Calculated properties

formula	system	method	remark	result
amorphous In-Ga-O with In:Ga = 2:1	O atom (bonded to 1 In and 2 Ga; 3.41 Å from the defect) at interstitial H (charge +1; as a hydroxyl; nearest metals In at 2.6 Å, Ga at 2.6 Å, In at 2.7 Å, In at 2.8 Å and In at 3.5 Å)	r²SCAN	such values missed their lab check; a learned potential made the glass	quadrupole coupling C_Q of ¹⁷O 4.68 MHz; field-gradient asymmetry η 0.47
amorphous In-Ga-O with In:Ga = 3:1	O atom (bonded to 2 In and 1 Ga; 3.91 Å from the defect) at interstitial H (charge -1; as H on metal; nearest metals In at 1.8 Å, In at 2.1 Å, In at 2.8 Å, In at 2.9 Å and In at 3.5 Å)	HSE06 on r²SCAN geometries	such values missed their lab check; a learned potential made the glass; usually not the lowest form at this charge	quadrupole coupling C_Q of ¹⁷O 5.76 MHz
amorphous In-Ga-Zn oxide (In:Ga:Zn = 3:2:1)	O atom (bonded to 2 In and 1 Zn; to 2 In and 2 Zn without the defect; 2.52 Å from the defect) at interstitial H (charge -1; as H on metal; nearest metals Zn at 1.8 Å, In at 1.8 Å, In at 2.7 Å, Zn at 3.3 Å and Zn at 3.3 Å)	LAK on r²SCAN geometries	such values missed their lab check; a learned potential made the glass; usually not the lowest form at this charge; the sign means little, as η is near 1	quadrupole coupling C_Q of ¹⁷O 4.32 MHz
amorphous In-Ga oxide (In:Ga = 1:5)	O atom (bonded to 3 Ga; 3.69 Å from the defect) at an O vacancy (charge +2; the missing O was bonded to 3 Ga; nearest metals Ga at 1.9 Å, Ga at 1.9 Å, Ga at 2.0 Å, Ga at 3.5 Å and Ga at 3.6 Å)	r²SCAN	such values missed their lab check; a learned potential made the glass	quadrupole coupling C_Q of ¹⁷O 4.76 MHz; field-gradient asymmetry η 0.53
amorphous In-Ga-Zn oxide (In:Ga:Zn = 2:1:2)	O atom (bonded to 3 In and 1 Zn; 3.62 Å from the defect) at an O vacancy with one H 3.5 Å away (charge -1; as H on metal; the missing O was bonded to 1 In, 1 Ga and 1 Zn; the metals nearest to the vacant site are Zn at 1.7 Å, In at 1.9 Å, In at 2.4 Å, Zn at 3.3 Å and In at 3.4 Å)	HSE06 on r²SCAN geometries	such values missed their lab check; a learned potential made the glass; it may ionize in a larger cell; metals trap two of the electrons, and in HSE06 such forms are almost never as stable as charge +1; the sign means little, as η is near 1	quadrupole coupling C_Q of ¹⁷O 2.23 MHz
a-InGaZnO (In:Ga:Zn = 4:1:1)	O atom (bonded to 2 In and 1 Zn; to 3 In and 1 Zn without the defect; 3.88 Å from the defect) at interstitial H (charge -1; as a hydroxyl; nearest metals Zn at 2.4 Å, In at 2.6 Å, In at 2.7 Å, In at 3.0 Å and In at 3.3 Å)	HSE06 on r²SCAN geometries	such values missed their lab check; a learned potential made the glass; metals trap two of the electrons, and in HSE06 such forms are almost never as stable as charge +1; includes a lasting rearrangement of the glass; the sign means little, as η is near 1	quadrupole coupling C_Q of ¹⁷O 4.50 MHz
amorphous Ga-Zn-O with Ga:Zn = 1:1	O atom (bonded to 1 Ga and 2 Zn; 3.66 Å from the defect) at an O vacancy (charge +2; the missing O was bonded to 2 Ga and 1 Zn; nearest metals Ga at 1.8 Å, Zn at 2.5 Å, Ga at 2.6 Å, Ga at 2.7 Å and Ga at 3.4 Å)	HSE06 on r²SCAN geometries	such values missed their lab check; a learned potential made the glass; includes a lasting rearrangement of the glass	quadrupole coupling C_Q of ¹⁷O 5.20 MHz
amorphous In-Ga-Zn oxide (In:Ga:Zn = 1:1:4)	O atom (bonded to 4 Zn at 1.91 to 2.06 Å), defect-free, quenched sample 6	LAK on r²SCAN geometries	such values missed their lab check; a learned potential made the glass	quadrupole coupling C_Q of ¹⁷O 1.64 MHz
amorphous In-Ga-Zn oxide (In:Ga:Zn = 3:1:1)	O atom (bonded to 2 In, 1 Ga and 1 Zn at 1.95 to 2.22 Å), defect-free, quenched sample 8	r²SCAN with semicore states	such values missed their lab check; a learned potential made the glass	quadrupole coupling C_Q of ¹⁷O -2.40 MHz
a-InGaZnO (In:Ga:Zn = 5:1:6)	O atom (bonded to 1 In and 3 Zn; 3.09 Å from the defect) at two interstitial H from a split H2 (charge 0; as one H on metal and a hydroxyl; the metals nearest to either H are Zn at 1.7 Å, Zn at 1.8 Å, In at 2.7 Å, Zn at 2.7 Å and Zn at 2.7 Å)	r²SCAN	such values missed their lab check; a learned potential made the glass; the sign means little, as η is near 1	quadrupole coupling C_Q of ¹⁷O 2.81 MHz; field-gradient asymmetry η 0.97
amorphous Ga2O3	O atom (bonded to 3 Ga; 2.63 Å from the defect) at an O vacancy holding one H (charge +1; as H on metal; the missing O was bonded to 3 Ga; nearest metals Ga at 1.6 Å, Ga at 2.8 Å, Ga at 3.0 Å, Ga at 3.1 Å and Ga at 3.3 Å)	r²SCAN	such values missed their lab check; a learned potential made the glass	quadrupole coupling C_Q of ¹⁷O 5.33 MHz; field-gradient asymmetry η 0.57
amorphous In-Zn oxide (In:Zn = 1:1)	O atom (bonded to 2 In and 2 Zn; 3.56 Å from the defect) (the higher in coupling of 2 such) at an O vacancy (charge +2; the missing O was bonded to 1 In and 2 Zn; nearest metals Zn at 2.0 Å, Zn at 2.1 Å, In at 2.2 Å, Zn at 3.4 Å and Zn at 3.6 Å)	HSE06 on r²SCAN geometries	such values missed their lab check; a learned potential made the glass; the sign means little, as η is near 1	quadrupole coupling C_Q of ¹⁷O 2.76 MHz
amorphous In-Ga-O with In:Ga = 1:2	O atom (bonded to 1 In and 2 Ga; 3.32 Å from the defect) at an O vacancy (charge +2; the missing O was bonded to 3 Ga; nearest metals Ga at 2.1 Å, Ga at 2.4 Å, Ga at 2.5 Å, In at 3.2 Å and Ga at 3.3 Å)	HSE06 on r²SCAN geometries	such values missed their lab check; a learned potential made the glass	quadrupole coupling C_Q of ¹⁷O 4.45 MHz
a-InGaZnO (In:Ga:Zn = 1:3:6)	O atom (bonded to 1 Ga and 2 Zn; 2.96 Å from the defect) at an O vacancy (charge 0; the missing O was bonded to 1 Ga and 3 Zn; nearest metals Zn at 1.7 Å, Zn at 1.7 Å, Zn at 1.9 Å, Ga at 2.1 Å and Ga at 3.3 Å)	LAK on r²SCAN geometries	such values missed their lab check; a learned potential made the glass	quadrupole coupling C_Q of ¹⁷O 4.98 MHz
amorphous Ga-Zn oxide (Ga:Zn = 5:1)	O atom (bonded to 2 Ga and 1 Zn; 3.08 Å from the defect) at interstitial H (charge -1; as H on metal; nearest metals Ga at 1.6 Å, Ga at 2.3 Å, Ga at 2.8 Å, Ga at 2.9 Å and Zn at 3.0 Å)	HSE06 on r²SCAN geometries	such values missed their lab check; a learned potential made the glass; usually not the lowest form at this charge	quadrupole coupling C_Q of ¹⁷O 6.56 MHz
a-InGaZnO (In:Ga:Zn = 2:3:1)	O atom (bonded to 2 In and 1 Ga at 1.83 to 2.33 Å), defect-free quenched configuration #4	r²SCAN with semicore states	such values missed their lab check; a learned potential made the glass	quadrupole coupling C_Q of ¹⁷O 4.46 MHz
amorphous In-Zn oxide (In:Zn = 1:2)	O atom (of a hydroxyl; neighbours Zn at 1.97 Å (which has 4 O), Zn at 2.19 Å (5 O); H at 0.976 Å; 0.98 Å from the defect) at interstitial H (charge -1; as a hydroxyl; nearest metals Zn at 2.4 Å, Zn at 2.5 Å, Zn at 2.5 Å, Zn at 2.5 Å and In at 3.1 Å)	LAK on r²SCAN geometries	such values missed their lab check; a learned potential made the glass; it may ionize in a larger cell; metals trap two of the electrons, and in HSE06 such forms are almost never as stable as charge +1; includes a lasting rearrangement of the glass	quadrupole coupling C_Q of ¹⁷O -5.83 MHz; field-gradient asymmetry η 0.60
a-InGaZnO (In:Ga:Zn = 1:3:2)	O atom (bonded to 1 In, 1 Ga and 2 Zn; 2.93 Å from the defect) at an O vacancy holding two H (charge 0; as two H on metals; the missing O was bonded to 2 Ga and 2 Zn; nearest metals Zn at 1.9 Å, Ga at 2.0 Å, Ga at 2.1 Å, Zn at 2.4 Å and Zn at 3.4 Å)	LAK on r²SCAN geometries	such values missed their lab check; a learned potential made the glass	quadrupole coupling C_Q of ¹⁷O 3.96 MHz
amorphous In-Zn-O with In:Zn = 2:1	O atom (bonded to 3 In and 1 Zn; 2.35 Å from the defect) at an O vacancy (charge +2; the missing O was bonded to 3 In and 1 Zn; nearest metals Zn at 2.1 Å, In at 2.4 Å, In at 2.5 Å, In at 3.0 Å and Zn at 3.7 Å)	HSE06 on r²SCAN geometries	such values missed their lab check; a learned potential made the glass; includes a lasting rearrangement of the glass; the sign means little, as η is near 1	quadrupole coupling C_Q of ¹⁷O 2.29 MHz
a-InGaZnO (In:Ga:Zn = 1:2:1)	O atom (bonded to 2 Ga and 2 Zn; 3.10 Å from the defect) at an O vacancy (charge 0; the missing O was bonded to 1 In and 2 Ga; nearest metals Ga at 1.6 Å, In at 1.9 Å, Ga at 2.4 Å, Zn at 2.8 Å and In at 3.6 Å)	LAK on r²SCAN geometries	such values missed their lab check; a learned potential made the glass	quadrupole coupling C_Q of ¹⁷O -1.51 MHz
a-InGaZnO (In:Ga:Zn = 4:2:3)	O atom (bonded to 1 Ga and 2 Zn; 3.63 Å from the defect) at an O vacancy (charge 0; the missing O was bonded to 2 In and 2 Zn; nearest metals Zn at 1.8 Å, In at 1.9 Å, Zn at 2.1 Å, In at 2.4 Å and Ga at 3.4 Å)	LAK on r²SCAN geometries	such values missed their lab check; a learned potential made the glass	quadrupole coupling C_Q of ¹⁷O 4.21 MHz
a-InGaZnO (In:Ga:Zn = 10:1:1)	O atom (bonded to 3 In at 2.02 to 2.16 Å), defect-free quenched configuration #7	LAK on r²SCAN geometries	such values missed their lab check; a learned potential made the glass; the sign means little, as η is near 1	quadrupole coupling C_Q of ¹⁷O 4.57 MHz
amorphous In-Ga-Zn oxide (In:Ga:Zn = 5:1:3)	O atom (bonded to 3 In and 1 Zn; to 3 In without the defect; 3.63 Å from the defect) at an O vacancy with one H 3.7 Å away (charge +1; as H on metal; the missing O was bonded to 3 In and 1 Zn; the metals nearest to the vacant site are Zn at 1.6 Å, In at 2.1 Å, In at 2.6 Å, Zn at 3.0 Å and In at 3.0 Å)	HSE06 on r²SCAN geometries	such values missed their lab check; a learned potential made the glass	quadrupole coupling C_Q of ¹⁷O 3.68 MHz
a-InGaZnO (In:Ga:Zn = 2:1:1)	O atom (bonded to 2 In and 1 Zn; 3.59 Å from the defect) at an O vacancy holding one H (charge -1; as H on metal; the missing O was bonded to 1 In, 1 Ga and 1 Zn; nearest metals Ga at 1.5 Å, In at 1.8 Å, Zn at 2.1 Å, In at 3.6 Å and In at 3.6 Å)	LAK on r²SCAN geometries	such values missed their lab check; a learned potential made the glass; it may ionize in a larger cell; metals trap two of the electrons, and in HSE06 such forms are almost never as stable as charge +1	quadrupole coupling C_Q of ¹⁷O 4.68 MHz
amorphous Ga-Zn-O with Ga:Zn = 2:1	O atom (bonded to 3 Ga and 1 Zn; to 2 Ga and 1 Zn without the defect; 3.43 Å from the defect) at interstitial H (charge -1; as a hydroxyl; nearest metals Ga at 2.4 Å, Ga at 2.4 Å, Ga at 2.6 Å, Ga at 2.9 Å and Ga at 3.0 Å)	HSE06 on r²SCAN geometries	such values missed their lab check; a learned potential made the glass; metals trap two of the electrons; includes a lasting rearrangement of the glass; the sign means little, as η is near 1	quadrupole coupling C_Q of ¹⁷O -3.28 MHz
a-InGaZnO (In:Ga:Zn = 1:1:2)	O atom (neighbours Ga at 1.93 Å (which has 4 O), Zn at 1.97 Å (3 O), Zn at 1.99 Å (4 O), Zn at 2.05 Å (4 O); 2.57 Å from the defect) at an O vacancy holding one H (charge +1; as H on metal; the missing O was bonded to 2 In and 2 Zn; nearest metals Zn at 1.7 Å, In at 2.2 Å, In at 2.5 Å, Zn at 2.7 Å and Ga at 3.2 Å)	HSE06 on r²SCAN geometries	such values missed their lab check; a learned potential made the glass	quadrupole coupling C_Q of ¹⁷O 2.77 MHz; field-gradient asymmetry η 0.43
amorphous In-Ga oxide (In:Ga = 1:1)	O atom (bonded to 1 In and 2 Ga; 2.68 Å from the defect) at an O vacancy holding one H (charge -1; as H on metal; the missing O was bonded to 1 In and 3 Ga; nearest metals In at 1.5 Å, Ga at 1.7 Å, Ga at 2.1 Å, Ga at 2.7 Å and Ga at 3.0 Å)	LAK on r²SCAN geometries	such values missed their lab check; a learned potential made the glass; metals trap two of the electrons, and in HSE06 such forms are almost never as stable as charge +1; includes a lasting rearrangement of the glass	quadrupole coupling C_Q of ¹⁷O 4.62 MHz
amorphous In-Zn oxide (In:Zn = 1:5)	O atom (bonded to 1 In and 3 Zn; 2.81 Å from the defect) at interstitial H (charge -1; as H on metal; nearest metals Zn at 1.6 Å, Zn at 1.8 Å, Zn at 2.2 Å, Zn at 3.3 Å and Zn at 3.3 Å)	LAK on r²SCAN geometries	such values missed their lab check; a learned potential made the glass; usually not the lowest form at this charge; includes a lasting rearrangement of the glass	quadrupole coupling C_Q of ¹⁷O -1.66 MHz
a-InGaZnO (In:Ga:Zn = 1:4:1)	O atom (bonded to 1 In and 2 Ga; 2.57 Å from the defect) at an O vacancy holding two H (charge +2; as one H on metal and a hydroxyl; the missing O was bonded to 3 Ga; nearest metals Ga at 1.5 Å, Zn at 2.9 Å, Ga at 3.0 Å, Ga at 3.0 Å and Ga at 3.0 Å)	r²SCAN	such values missed their lab check; a learned potential made the glass; includes a lasting rearrangement of the glass	quadrupole coupling C_Q of ¹⁷O 5.45 MHz; field-gradient asymmetry η 0.22
low-density a-InGaZnO4 model with ρ = 5.53 g·cm⁻³	O atom (bonded to 1 Ga and 2 Zn; 2.67 Å from the defect) at an O vacancy with one H 2.7 Å away (charge -1; as H on metal; the missing O was bonded to 2 In and 1 Zn; the metals nearest to the vacant site are Zn at 1.7 Å, In at 1.7 Å, In at 2.3 Å, Zn at 3.2 Å and In at 3.3 Å)	HSE06 on r²SCAN geometries	such values missed their lab check; a learned potential made the glass; metals trap two of the electrons, and in HSE06 such forms are almost never as stable as charge +1	quadrupole coupling C_Q of ¹⁷O 5.14 MHz
amorphous In-Zn-O with In:Zn = 1:3	O atom (bonded to 1 In and 3 Zn; 3.69 Å from the defect) at interstitial H (charge +1; as a hydroxyl; nearest metals Zn at 2.4 Å, Zn at 2.4 Å, Zn at 2.5 Å, Zn at 2.5 Å and In at 3.0 Å)	LAK on r²SCAN geometries	such values missed their lab check; a learned potential made the glass; includes a lasting rearrangement of the glass	quadrupole coupling C_Q of ¹⁷O 1.03 MHz
amorphous Ga-Zn oxide (Ga:Zn = 1:5)	O atom (bonded to 1 Ga and 2 Zn; 3.59 Å from the defect) at interstitial H (charge -1; as H on metal; nearest metals Zn at 1.7 Å, Zn at 1.8 Å, Zn at 2.8 Å, Zn at 3.3 Å and Zn at 3.4 Å)	HSE06 on r²SCAN geometries	such values missed their lab check; a learned potential made the glass; usually not the lowest form at this charge	quadrupole coupling C_Q of ¹⁷O 4.58 MHz